Simulation summary

* BiSb₂ [C2/m], 121Sb Mössbauer spectroscopy: r2SCAN+rVV10 average Mössbauer isomer shift (IS) referenced to InSb -2.44 mm/s
* CaRu₄P₃ [P4/mmm]: r²SCAN average partial charge on calcium by Bader partitioning 1.40 e, average partial charge on ruthenium by Bader partitioning -0.08 e, average partial charge on phosphorus by Bader partitioning -0.36 e
* LaCoAg [Pmma]: r²SCAN ρλ along the worst axis 33.9 ×10⁻¹⁶ Ω m²
* KCaUCl₆ [P3̄1c]: r2SCAN+U size of the spin moment per uranium atom with spin-orbit interaction included 2.61 μB, total spin magnetization with SOC 2.90 μB per formula unit